Computed values

hexagonal Ag-In-Sn compound AgInSn2 (P-6m2), -1% uniaxial strain along [11-20]
functional: DFT (PBEsol)
remark: doubtful
electronic density of states near the Fermi level (within about 0.2 eV): 0.435 states/eV per atom
strain energy Es: 0.142 meV atom⁻¹

CsNa2CuS2 (P4mm)
functional: DFT-LDA
hole effective mass (harmonic mean over directions): 0.966 m₀